Computed values

Formula	Space group	expt.	Method	Result
Ag-Ga-Al compound Ag₄GaAl₈	No. 6	-	r2SCAN	C11 124 GPa; C12 66.8 GPa; C13 65.5 GPa; C22 146 GPa; C23 68.0 GPa; C33 98.1 GPa
hexagonal Rb₃Sb	-	Rb3Sb (cubic): density = 3.64 g/cm³ (X-ray density)	r²SCAN+rVV10	ΔE_hull 0.0 meV atom⁻¹; atomisation energy per atom 1.84 eV per atom; theoretical density 3.28 g cm⁻³; SOC-corrected formation energy -0.515 eV per atom